Simulation summary

diamond cubic Si (Fd-3m), interstitial As, charge 0, spin 1/2, about Cs symmetry, nucleus: Si with 1 As at 2.27 Å and 3 Si at 2.31 to 2.36 Å, 2.27 Å from the atom with the most spin; HSE (remark: the isotropic part lacks core polarization); smallest-magnitude principal value of the ²⁹Si hyperfine tensor 12.1 MHz; middle principal silicon-29 HFC value by magnitude 13.4 MHz; largest-magnitude principal value of the ²⁹Si hyperfine tensor 15.2 MHz